With r2SCAN, we obtain for Zr2N (space group P42/mnm) a ρ(300 K) for 8 nm × 8 nm wire (r2SCAN, SOC-corrected where applicable) of 22.3 micro-ohm cm, a Drude relaxation time at 300 K (r2SCAN, with any spin-orbit correction) of 11.3 fs, a Ziman resistivity ρe-ph at T = 77 K (r²SCAN plus SOC correction, if any) of 2.68 micro-ohm cm, a r²SCAN intraband plasma frequency with spin-orbit coupling correction, if any of 3.98 eV, a d ln ρe-ph/dT at T = 300 K (r2SCAN, SOC-corrected where applicable) of 0.420 % per K and a ρ_max/ρ_min over crystal directions of 2.81.
With the bands' velocities (r²SCAN, with PBEsol's spin-orbit correction), we obtain for TiTa2C2 (space group C2/c) a r²SCAN intraband plasma frequency with spin-orbit coupling correction, if any of 3.33 eV.